{"compound": "V3B4", "space_group": "Immm", "method": "hybrid DFT (HSE06)", "minimum optical phonon frequency ω_min at the Γ point (imaginary modes negative) [cm⁻¹]": 240.9}
{"compound": "Sr4Au4In3Ag", "space_group": "P1", "method": "DFT (r2SCAN)", "density of states N(E) averaged over approximately E_F ± 0.4 eV [states/eV per atom]": 0.485, "G_H [GPa]": 15.53, "E_VRH [GPa]": 42.34, "maximum phonon frequency at Γ (simulation cell) [cm⁻¹]": 143.4, "formation energy referenced to the C2/m phases of SrAuAg and SrAuIn [meV atom⁻¹]": 9.806, "Hill-averaged Poisson ratio": 0.363}
{"compound": "La4Mg3Ga", "space_group": "R-3m", "method": "DFT-PBEsol", "formation energy [eV atom⁻¹]": -0.21}
{"compound": "RbAlC2O6", "space_group": "R-3", "method": "DFT-PBEsol", "minimum optical phonon frequency ω_min at the Γ point (imaginary modes negative) [cm⁻¹]": 88.63, "mean clamped-ion dielectric constant": 2.610, "average lattice thermal conductivity at 300 K [W/m-K]": 3.892, "phonon thermal conductivity perpendicular to the c-axis at 300 K [W/m-K]": 5.019, "lattice thermal conductivity κ_L along c at 300 K [W/m-K]": 1.637, "average κ_L at 300 K (isotopically pure) [W/m-K]": 3.914}
{"compound": "CaSnTe2", "space_group": "R-3m", "method": "DFT-PBEsol", "minimum optical phonon frequency ω_min at the Γ point (imaginary modes negative) [cm⁻¹]": 69.89}
{"compound": "YLaSi2", "space_group": "Amm2", "method": "hybrid DFT (HSE06)", "mean atomic volume [Å³/atom]": 23.7}
{"compound": "Tl6MoO12", "space_group": "R-3", "method": "PET-OMAD-S (machine-learned potential)", "G_H [GPa]": 35.53, "E_VRH [GPa]": 97.52, "elastic stiffness c11 [GPa]": 176.1, "elastic stiffness c12 [GPa]": 104.6, "elastic stiffness c13 [GPa]": 101.5, "elastic stiffness c33 [GPa]": 179.4}
{"compound": "Sr2AlTaO6", "space_group": "P4/mmm", "method": "SevenNet-0 (machine-learned potential)", "formation energy [eV atom⁻¹]": -3.06}